{"formula": "Au5Al2Sn2", "sg": "P-1", "xc": "r²SCAN", "per-atom electron population of the occupied Au(5d) states": 9.6, "centroid of the occupied Au 5d PDOS (EF = 0) [eV]": -5.07, "per-atom electron population of the occupied Al(3p) states": 2.2, "centroid of the occupied Al 3p PDOS (EF = 0) [eV]": -4.10, "per-atom electron population of the occupied Sn(5s) states": 1.7, "centroid of the occupied Sn 5s PDOS (EF = 0) [eV]": -7.00}
{"formula": "Cs4PoO5", "sg": "I4", "xc": "r²SCAN", "per-atom electron population of the occupied Cs(5p) states": 5.9, "normalized first moment of the occupied Cs 5p projected density of states about the VBM [eV]": -7.47, "per-atom electron population of the occupied Po(6p) states": 1.5, "normalized first moment of the occupied Po 6p projected density of states about the VBM [eV]": -3.74, "per-atom electron population of the occupied O(2p) states": 5.1, "normalized first moment of the occupied O 2p projected density of states about the VBM [eV]": -1.30}
{"formula": "K2NaNpF6", "sg": "P21/c", "xc": "r2SCAN+U", "per-atom electron population of the occupied F(2p) states": 5.6, "normalized first moment of the occupied F 2p projected density of states about the VBM [eV]": -5.67}
{"formula": "La8Bi3SbTe4", "sg": "R-3m", "xc": "r2SCAN+rVV10", "per-atom electron population of the occupied La(5d) states": 2.1, "per-atom electron population of the occupied La(4f) states": 0.2, "centroid of the occupied La 4f PDOS (EF = 0) [eV]": -1.94, "per-atom electron population of the occupied Bi(6s) states": 1.6, "centroid of the occupied Bi 6s PDOS (EF = 0) [eV]": -10.89, "per-atom electron population of the occupied Bi(6p) states": 3.7}
{"formula": "Cs2OsCl6", "sg": "I4/mmm", "xc": "r2SCAN+rVV10", "per-atom electron population of the occupied Cs(5p) states": 6.0, "normalized first moment of the occupied Cs 5p projected density of states about the VBM [eV]": -7.44, "per-atom electron population of the occupied Os(5d) states": 6.0, "normalized first moment of the occupied Os 5d projected density of states about the VBM [eV]": -3.56, "per-atom electron population of the occupied Cl(3p) states": 5.5, "normalized first moment of the occupied Cl 3p projected density of states about the VBM [eV]": -3.25}
{"formula": "Ba2Pd2Ag15", "sg": "R-3m", "xc": "r²SCAN", "per-atom electron population of the occupied Ba(5p) states": 6.0, "centroid of the occupied Ba 5p PDOS (EF = 0) [eV]": -13.84, "per-atom electron population of the occupied Pd(4d) states": 9.6, "centroid of the occupied Pd 4d PDOS (EF = 0) [eV]": -1.99, "per-atom electron population of the occupied Ag(4d) states": 9.9, "centroid of the occupied Ag 4d PDOS (EF = 0) [eV]": -4.80}
{"formula": "Ca3Au4Zn2In2", "sg": "P-3m1", "xc": "r²SCAN", "per-atom electron population of the occupied Au(5d) states": 9.8, "centroid of the occupied Au 5d PDOS (EF = 0) [eV]": -4.81, "per-atom electron population of the occupied Zn(3d) states": 10, "centroid of the occupied Zn 3d PDOS (EF = 0) [eV]": -7.45, "per-atom electron population of the occupied In(5s) states": 1.4, "centroid of the occupied In 5s PDOS (EF = 0) [eV]": -5.21}
{"formula": "C8H24Cl2CuN4O8", "sg": "P-1", "xc": "r2SCAN+rVV10", "per-atom electron population of the occupied N(2p) states": 3.6, "normalized first moment of the occupied N 2p projected density of states about the VBM [eV]": -5.80, "per-atom electron population of the occupied H(1s) states": 0.6, "normalized first moment of the occupied H 1s projected density of states about the VBM [eV]": -5.93, "per-atom electron population of the occupied Cu(3d) states": 9.4, "normalized first moment of the occupied Cu 3d projected density of states about the VBM [eV]": -2.32}
{"formula": "Au3AlSn2", "sg": "Pm", "xc": "r²SCAN", "per-atom electron population of the occupied Au(5d) states": 9.6, "centroid of the occupied Au 5d PDOS (EF = 0) [eV]": -5.29, "per-atom electron population of the occupied Al(3p) states": 2.2, "centroid of the occupied Al 3p PDOS (EF = 0) [eV]": -4.44, "per-atom electron population of the occupied Sn(5s) states": 1.7, "centroid of the occupied Sn 5s PDOS (EF = 0) [eV]": -6.91}
{"formula": "Tm2O2(CN2)", "sg": "P-3m1", "xc": "r²SCAN", "per-atom electron population of the occupied N(2p) states": 3.9, "normalized first moment of the occupied N 2p projected density of states about the VBM [eV]": -3.01}
{"formula": "ordered SrIn0.5Ga1.5", "sg": "Cm", "xc": "r²SCAN", "per-atom electron population of the occupied Ga(4p) states": 2.5, "centroid of the occupied Ga 4p PDOS (EF = 0) [eV]": -2.70}
{"formula": "Ta2Pd9Te", "sg": "P4/mmm", "xc": "r²SCAN", "per-atom electron population of the occupied Ta(5d) states": 3.6, "centroid of the occupied Ta 5d PDOS (EF = 0) [eV]": -3.95, "per-atom electron population of the occupied Pd(4d) states": 9.2, "centroid of the occupied Pd 4d PDOS (EF = 0) [eV]": -3.66, "per-atom electron population of the occupied Te(5s) states": 1.8, "centroid of the occupied Te 5s PDOS (EF = 0) [eV]": -12.17}
{"formula": "SrRuGa4", "sg": "Pmma", "xc": "r²SCAN", "per-atom electron population of the occupied Ru(4d) states": 7.5, "centroid of the occupied Ru 4d PDOS (EF = 0) [eV]": -2.31, "per-atom electron population of the occupied Ga(4s) states": 1.2, "centroid of the occupied Ga 4s PDOS (EF = 0) [eV]": -6.07, "per-atom electron population of the occupied Ga(4p) states": 2.1, "centroid of the occupied Ga 4p PDOS (EF = 0) [eV]": -3.01}
{"formula": "MgTaRu2", "sg": "Fm-3m", "xc": "r²SCAN", "per-atom electron population of the occupied Ta(5d) states": 3.8, "centroid of the occupied Ta 5d PDOS (EF = 0) [eV]": -2.67, "per-atom electron population of the occupied Ru(4d) states": 7.6, "centroid of the occupied Ru 4d PDOS (EF = 0) [eV]": -2.14}
{"formula": "Rb2Zn2OS2", "sg": "C2/m", "xc": "r²SCAN", "per-atom electron population of the occupied Rb(4p) states": 6.0, "normalized first moment of the occupied Rb 4p projected density of states about the VBM [eV]": -10.21, "per-atom electron population of the occupied Zn(3d) states": 9.9, "normalized first moment of the occupied Zn 3d projected density of states about the VBM [eV]": -5.64, "per-atom electron population of the occupied O(2p) states": 5.4, "normalized first moment of the occupied O 2p projected density of states about the VBM [eV]": -1.50}
{"formula": "K2LiLuBi2", "sg": "Ibam", "xc": "r2SCAN+rVV10", "per-atom electron population of the occupied K(3p) states": 6.0, "normalized first moment of the occupied K 3p projected density of states about the VBM [eV]": -14.75, "per-atom electron population of the occupied Lu(5d) states": 1.9, "per-atom electron population of the occupied Lu(4f) states": 14, "normalized first moment of the occupied Lu 4f projected density of states about the VBM [eV]": -5.10, "per-atom electron population of the occupied Bi(6s) states": 1.7}
{"formula": "LaScPd", "sg": "P4/nmm", "xc": "r²SCAN", "per-atom electron population of the occupied Pd(4d) states": 9.2, "centroid of the occupied Pd 4d PDOS (EF = 0) [eV]": -3.62}
{"formula": "SrVO2(SeO3)F", "sg": "Pbca", "xc": "r²SCAN", "per-atom electron population of the occupied F(2p) states": 5.7, "normalized first moment of the occupied F 2p projected density of states about the VBM [eV]": -3.07}
{"formula": "Cu2P7", "sg": "C2/m", "xc": "r²SCAN", "per-atom electron population of the occupied Cu(3d) states": 9.7, "normalized first moment of the occupied Cu 3d projected density of states about the VBM [eV]": -2.99, "per-atom electron population of the occupied P(3p) states": 3.5, "normalized first moment of the occupied P 3p projected density of states about the VBM [eV]": -4.79}
{"formula": "SmPdIn", "sg": "P-62m", "xc": "r²SCAN", "per-atom electron population of the occupied Sm(5d) states": 2.1, "centroid of the occupied Sm 5d PDOS (EF = 0) [eV]": -2.19, "per-atom electron population of the occupied Pd(4d) states": 9.3, "centroid of the occupied Pd 4d PDOS (EF = 0) [eV]": -3.26, "per-atom electron population of the occupied In(5s) states": 1.1, "centroid of the occupied In 5s PDOS (EF = 0) [eV]": -5.69}
{"formula": "Rb2GeO3", "sg": "P21/c", "xc": "r²SCAN", "per-atom electron population of the occupied Rb(4p) states": 6.0, "normalized first moment of the occupied Rb 4p projected density of states about the VBM [eV]": -9.22, "per-atom electron population of the occupied Ge(4s) states": 0.6, "normalized first moment of the occupied Ge 4s projected density of states about the VBM [eV]": -7.16, "per-atom electron population of the occupied Ge(4p) states": 1.0, "normalized first moment of the occupied Ge 4p projected density of states about the VBM [eV]": -3.21}
{"formula": "RbZnPO4", "sg": "P21", "xc": "r²SCAN", "per-atom electron population of the occupied Rb(4p) states": 6.0, "normalized first moment of the occupied Rb 4p projected density of states about the VBM [eV]": -8.73, "per-atom electron population of the occupied Zn(3d) states": 9.9, "normalized first moment of the occupied Zn 3d projected density of states about the VBM [eV]": -4.00, "per-atom electron population of the occupied P(3p) states": 1.1, "normalized first moment of the occupied P 3p projected density of states about the VBM [eV]": -4.95}
{"formula": "Zr2Ti3Ni4", "sg": "P21/c", "xc": "r²SCAN", "per-atom electron population of the occupied Zr(4d) states": 3.2, "centroid of the occupied Zr 4d PDOS (EF = 0) [eV]": -2.22, "per-atom electron population of the occupied Ti(3d) states": 2.9, "centroid of the occupied Ti 3d PDOS (EF = 0) [eV]": -1.93, "per-atom electron population of the occupied Ni(3d) states": 8.8, "centroid of the occupied Ni 3d PDOS (EF = 0) [eV]": -2.59}
{"formula": "ScPd2In2", "sg": "P-3m1", "xc": "r²SCAN", "per-atom electron population of the occupied In(5p) states": 2.2, "centroid of the occupied In 5p PDOS (EF = 0) [eV]": -2.89}